Simulation summary

Sm2CN2O2 (P-3m1); hybrid DFT (HSE06); magnetization M: 1.4 μB per atom